Calculated properties

* PtNiCuAl3 (R3m), zinc dopant on an aluminum site (next to 3 Al, 3 Cu, 3 Ni and 1 Pt), 1 out of 12: PBEsol average DOS within approximately ±0.4 eV of the Fermi level 0.514 states/eV per atom
* delafossite PdCoO2, aluminum dopant on a cobalt site, 1 out of 7: LDA average DOS within approximately ±0.4 eV of the Fermi level 0.376 states/eV per atom
* PtNi3Si4 (Pmc21), tin dopant on a silicon site (site 2 of 4), x_Sn = 12.5%: r2SCAN+rVV10 average DOS within approximately ±0.4 eV of the Fermi level 0.260 states/eV per atom
* CaGaN (P4/nmm), Zr substituting for Ca, 1 in 8: PBE (remark: doubtful) average DOS within approximately ±0.4 eV of the Fermi level 0.114 states/eV per atom
* CoNiSi4 (Pmmn): r2SCAN average DOS within approximately ±0.4 eV of the Fermi level 0.180 states/eV per atom
* Au, neutral nitrogen interstitial, periodic cell with 27 atoms: PBE (remark: doubtful) average DOS within approximately ±0.4 eV of the Fermi level 0.408 states/eV per atom
* silver subfluoride (Ag2F), neutral interstitial fluorine, periodic cell with 27 atoms: PBE+D4 average DOS within approximately ±0.4 eV of the Fermi level 0.116 states/eV per atom
* Zr2CN (R-3m), Hf substituting for Zr, 1 in 14: PBEsol average DOS within approximately ±0.4 eV of the Fermi level 0.248 states/eV per atom
* TiTaSi4 (F222), zirconium dopant on a titanium site, 1 out of 6: r2SCAN average DOS within approximately ±0.4 eV of the Fermi level 0.254 states/eV per atom
* Fe3Co (R-3m), Ni substituting for Co, 20% Ni: PBEsol average DOS within approximately ±0.4 eV of the Fermi level 0.866 states/eV per atom, electron spin polarization in an energy window around EF -16.30 %, net spin magnetization integrated over the cell 44.07 μB, largest local spin magnetic moment μ_spin 2.411 μB
* FePtNi2 (Cmmm): r2SCAN average DOS within approximately ±0.4 eV of the Fermi level 0.749 states/eV per atom, electron spin polarization in an energy window around EF -57.63 %, largest local spin magnetic moment μ_spin 3.203 μB
* YRu2Si2 (I4/mmm), hafnium dopant on an yttrium site, 1 out of 5: r2SCAN+SOC average DOS within approximately ±0.4 eV of the Fermi level 0.424 states/eV per atom
* ordered Si1.5Ge0.5C (I-4m2), nitrogen dopant on a carbon site, x_N = 25%: PBEsol average DOS within approximately ±0.4 eV of the Fermi level 0.189 states/eV per atom
* SnSiGe2S4Se4 (Pm), neutral S vacancy (next to 1 Ge and 2 Si), 24-atom cell: LDA (remark: doubtful) average DOS within approximately ±0.4 eV of the Fermi level 0.143 states/eV per atom
* CrB4 (Pnnm), sulfur dopant on a boron site (4-fold site), x_S = 6.25%: r2SCAN average DOS within approximately ±0.4 eV of the Fermi level 0.234 states/eV per atom
* ordered In0.75Ga0.25Sb (R3m): LAK average DOS within approximately ±0.4 eV of the Fermi level 0.053 states/eV per atom
* IrAgCuAl9 (P4mm), neutral vacant aluminum site (next to 8 Al and 4 Ir), periodic cell with 24 atoms: PBEsol average DOS within approximately ±0.4 eV of the Fermi level 0.321 states/eV per atom
* CdO (Fm-3m), lithium dopant on a cadmium site, 1 out of 16: PBEsol average DOS within approximately ±0.4 eV of the Fermi level 0.415 states/eV per atom
* Pt: RPBE (remark: doubtful) average DOS within approximately ±0.4 eV of the Fermi level 1.502 states/eV per atom
* Hf2ZrCN2 (I4/mmm), neutral vacant zirconium site, periodic cell with 30 atoms: PBEsol average DOS within approximately ±0.4 eV of the Fermi level 0.255 states/eV per atom
* PtNiSi2 (Pmn21), zinc dopant on a nickel site, 1 out of 8: LDA average DOS within approximately ±0.4 eV of the Fermi level 0.312 states/eV per atom
* HfTe2 (P-3m1), -2% biaxial strain in the (0001) plane: PBE+D3(BJ) average DOS within approximately ±0.4 eV of the Fermi level 0.307 states/eV per atom
* CoPdNi4Si12 (Cmmm): LAK average DOS within approximately ±0.4 eV of the Fermi level 0.192 states/eV per atom
* Pd4Al3Ge (R3): PBEsol (remark: doubtful) average DOS within approximately ±0.4 eV of the Fermi level 0.219 states/eV per atom
* ZrPtSe2Te2, Bi substituting for Te (next to 2 Pt and 1 Zr) in a sheet, 25% Bi: revPBE average DOS within approximately ±0.4 eV of the Fermi level 0.287 states/eV per atom
* ordered Zr0.5Ti0.5Si2 (Amm2), antimony dopant on a silicon site (site 4 of 4), 1 out of 20: LDA average DOS within approximately ±0.4 eV of the Fermi level 0.323 states/eV per atom
* SnGe (P3m1): PBEsol average DOS within approximately ±0.4 eV of the Fermi level 0.144 states/eV per atom
* Pt2HgTe3 (P-3m1): PW91 average DOS within approximately ±0.4 eV of the Fermi level 0.243 states/eV per atom
* In3AsSb2 (P3m1): PBE (remark: doubtful) average DOS within approximately ±0.4 eV of the Fermi level 0.053 states/eV per atom
* ThAu (Cmcm), neutral interstitial gold, periodic cell with 24 atoms: PBEsol average DOS within approximately ±0.4 eV of the Fermi level 0.894 states/eV per atom
* W2MoCrN4 (P-3m1), nickel dopant on a chromium site, 1 out of 4: LDA average DOS within approximately ±0.4 eV of the Fermi level 0.481 states/eV per atom, electron spin polarization in an energy window around EF 2.02 %, net spin magnetization integrated over the cell 3.313 μB, largest local spin magnetic moment μ_spin 0.778 μB
* PbSiGe2 (Cm): optB86b-vdW average DOS within approximately ±0.4 eV of the Fermi level 0.142 states/eV per atom